Calculated properties

At the SCAN+rVV10 level, a neutral Sn-on-Ge antisite (site 3 of 3) in SnGe3 (R-3m) (32-atom cell) shows a density of states within about 0.4 eV of the Fermi level of 0.077 states/eV per atom. At the WC level, TiTa$_3$W$_2$N$_6$ (titanium tantalum tungsten nitride) (P3m1, no. 156) shows a density of states within about 0.4 eV of the Fermi level of 0.368 states/eV per atom and a largest spin moment on one atom of 0.000 μB. According to OFR2, a neutral Nb vacancy (VNb) (next to 3 Nb and 5 Ru) in Nb$_2$Ru intermetallic (P$\bar{3}$m1, no. 164) (simulation box of 54 atoms) has a density of states within about 0.4 eV of the Fermi level of 0.632 states/eV per atom. According to r2SCAN+SOC, Ba$_3$Au intermetallic (Cmcm, no. 63) has a density of states within about 0.4 eV of the Fermi level of 1.185 states/eV per atom.